Calculated properties

DFT-PBE predicts that triclinic CsRbSn4Cl5Br5 in P1, triclinic has an E_form of -1.24 eV per atom. DFT-PBEsol predicts that tetragonal La2BiO2 in I4/mmm, tetragonal has an E_form of -2.76 eV per atom. optB86b-vdW predicts that monoclinic FePdSi2 in P2_1, monoclinic (remark: doubtful: it includes the strain energy of another functional's geometry) has an E_form of -0.42 eV per atom. DFT (LDA) gives Mg4Ag3Au in Im-3m an E_form of -0.37 eV per atom. PBE+D3(BJ) gives tetragonal TlInTe5 in I-4, tetragonal an E_form of -0.19 eV per atom. LAK predicts that monoclinic GeBiSbTe4 in C2/m, monoclinic (remark: doubtful: it includes the strain energy of another functional's geometry) has an E_form of 0.15 eV per atom. SevenNet-0+D3(BJ) (machine-learned potential) gives rhombohedral SbNbN2Cl2 in R3m, rhombohedral an E_form of -0.65 eV per atom. DFT (LDA) gives monoclinic Sn4Se2TeS in C2/m, monoclinic (remark: doubtful: it includes the strain energy of another functional's geometry) an E_form of -0.40 eV per atom. DFT (r2SCAN) predicts that hexagonal Ni2As in P-62m, hexagonal (remark: doubtful: it includes the strain energy of another functional's geometry) has an E_form of -0.24 eV per atom. DFT (r2SCAN) predicts that trigonal Si4GeC3 in P3m1, trigonal has an E_form of 0.03 eV per atom. optB88-vdW gives hexagonal Cs3NbAl2C3 in P-62m, hexagonal an E_form of 0.24 eV per atom. PET-OMat-S (machine-learned potential) gives NbSTe in R3m (remark: doubtful: it includes the strain energy of another functional's geometry) an E_form of -0.71 eV per atom.